Task: estimate the vdW-DF-cx result for the point defect Rh_Cu in delafossite YCuO2 [R-3m] (25% Rh).
Answer: cell spin magnetic moment 2 μ_B

Q: What does mBEEF give for the point defect V_Sr⁰ (next to 5 Ga and 3 Ir) in monoclinic Sr2IrGa2 [C2/m] (30-atom cell)?
A: The D(E) averaged from about 0.4 eV below to about 0.4 eV above EF is 0.652 states/eV per atom.

Q: What does PBEsol give for the (100) surface of Al4PAs2Sb [I-42m] (14.4 Å film)?
A: The valence band maximum below the vacuum level is 5.02 eV.

Q: What does LDA give for the point defect Zn_Pd in tetragonal Sc2Pd2Ag [P4/mbm] (1 in 12) (remark: doubtful: it includes the strain energy of another functional's geometry)?
A: The ΔE_sub is 1.06 eV.

Q: What does r²SCAN+rVV10 give for the (010) monoclinic Ni3Cu7 surface [C2/m] (3.5 Å film) (remark: doubtful: it includes the strain energy of another functional's geometry)?
A: The surface formation energy is 2.29 J m-2.

Task: estimate the MACE-MPA-0 (machine-learned potential) result for the (100) tetragonal V8Au surface [I4/mmm] (17.7 Å film).
Answer: surface formation energy 2.58 J m-2

Task: estimate the r²SCAN result for the (100) tetragonal NbGeAs surface [P4/nmm] (7.1 Å film).
Answer: average nearest-neighbour interatomic distance 2.609 angstrom, distance between the top and bottom atomic planes of the slab 5.599 angstrom and minimum interatomic distance 2.574 angstrom

Q: What does HSE06+D3 give for rhombohedral PtSSe [R-3m]?
A: The atomic volume is 20.3 Å³/atom.

Q: What does PBEsol give for Na4AlGa3P4H4 [Cm]?
A: The harmonic mean of the directional hole effective masses is 0.339 mₑ and the mixing energy relative to NaAlPH and NaGaPH in the P63mc structure is 0.915 meV/atom.

Q: What does PBEsol+D3(BJ) give for the point defect S_Br in tetragonal lithium bromide (LiBr) [P42/mnm] (1 in 16)?
A: The cell spin magnetic moment is 1 μ_B and the maximum atom-resolved spin moment is 0.829 μ_B.

Q: What does PBEsol give for Cd substituting for Zn in a sheet of ZnMoO4 (1 in 6)?
A: The ΔE_sub is 0.73 eV.

Task: estimate the HSE06 result for a (101) slab of Sr3Co2O4Cl2 (about 8 Å thick).
Answer: net magnetic moment μ 0.36 μB/atom

Q: What does WC give for tetragonal Sr2Rh4AgSn3 [P-4m2]?
A: The D(E) averaged from about 0.4 eV below to about 0.4 eV above EF is 0.478 states/eV per atom.

Task: estimate the r²SCAN result for the (010) monoclinic PbCd2ZnSe4 surface [Cm] (8.5 Å film).
Answer: valence band maximum below the vacuum level 5.50 eV

Q: What does HSE06 give for S substituting for P in Ca5SbP2 [Fmmm] (1 in 8)?
A: The D(E) averaged from about 0.4 eV below to about 0.4 eV above EF is 0.247 states/eV per atom.

Task: estimate the LDA result for the (0001) rhombohedral Ta2W5 surface [R-3m] (6.4 Å film).
Answer: work function φ 4.50 eV

Q: What does r²SCAN give for the point defect Ru_Rh (site 2 of 3) in orthorhombic Sr2MgRh4As3 [C222] (1 in 12)?
A: The D(E) averaged from about 0.4 eV below to about 0.4 eV above EF is 0.508 states/eV per atom.

Q: What does SevenNet-l3i5 (machine-learned potential) give for tetragonal Sc2InAlC [P4/mmm]?
A: The C44 is 52.74 GPa and the ν (Hill average) is 0.288.

Task: estimate the PBEsol result for tetragonal SrCuGe [I41md].
Answer: atomic volume 22.2 Å³/atom

Task: estimate the PET-OMat-S (machine-learned potential) result for the point defect As_Sn in tetragonal K2TiSnO6 [P4mm] (1 in 4).
Answer: ΔE_sub -1.44 eV

Task: estimate the WC result for the (100) tetragonal SnGe4Si surface [I-4m2] (4.1 Å film, hydrogen-capped).
Answer: valence band maximum below the vacuum level 4.59 eV

Q: What does HSE06+D3(BJ) give for the point defect Ga_Pt in monoclinic PtBr2I2 [C2/m] (1 in 5)?
A: The calculated widest band gap in the vicinity of the Fermi level is 1.220 eV and the calculated energy gap between occupied and unoccupied states is 0.000 eV.

Q: What does r²SCAN give for Ta4Cu3 [P6/mmm]?
A: The atomic volume is 15.1 Å³/atom.

Q: What does PBEsol give for the point defect Sb_Te (next to 2 Nb and 1 V) in a sheet of Nb3VTe8 (4.17% Sb) (remark: not the ground state; doubtful: the cells may differ in a second way, such as a distortion that only some of them made, so their differences needn't come from the stated change)?
A: The D(E) averaged from about 0.4 eV below to about 0.4 eV above EF is 0.499 states/eV per atom, the near-EF spin polarization is -4.46 %, the cell spin magnetic moment is 0.148 μ_B and the maximum atom-resolved spin moment is 0.664 μ_B.